First-principles data

[DFT (r2SCAN)] RbBe2(BO3)F2 (R-3c): VB1–VB2 splitting = 0.00 eV